Calculated properties

[DSH] rhombohedral S [R-3], +0.75% biaxial strain in the (0001) plane: calculated minimum direct band gap = 4.371 eV